DFT-PBEsol run on IrRu3O8 in R-3 finished: volume per atom = 9.4 Å³ per atom